Computed values

We ran HSE06 ΔSCF on r2SCAN geometries on a Zn atom (with a share of the trapped electrons; neighbours O at 1.97, 1.98 and 2.09 Å; nearest metal In at 2.58 Å; 1.84 Å from the defect) at an O vacancy (charge 0; the missing O was bonded to 2 In and 2 Zn; nearest metals In at 1.7 Å, Zn at 1.8 Å, In at 2.4 Å, Ga at 3.0 Å and Zn at 3.5 Å) in amorphous InGaZnO4 (a-InGaZnO4) (remark: not checked against measurements; a learned potential made the glass; includes a lasting rearrangement of the glass) and found that its E_B(Zn 2p) − ⟨E_B(Zn 2p, defect-free film)⟩ is -0.46 eV.